DFT results

With DFT (r2SCAN), we obtain for orthorhombic Y₆Zn₅Si (space group Cmmm) a formation energy from the elements of -0.44 eV atom⁻¹. With DFT (r2SCAN), we obtain for tetragonal Zr₅Cd₃ (space group P4/mmm) a formation energy from the elements of -0.14 eV atom⁻¹. Calculations on rhombohedral Rb₃EuF₆ (space group R3̄m) with DFT (r2SCAN) yield a formation energy from the elements of -3.31 eV atom⁻¹. With r2SCAN+U, we obtain for orthorhombic Sr₃YNi₂O₈ (space group Amm2) a formation energy from the elements of -2.43 eV atom⁻¹.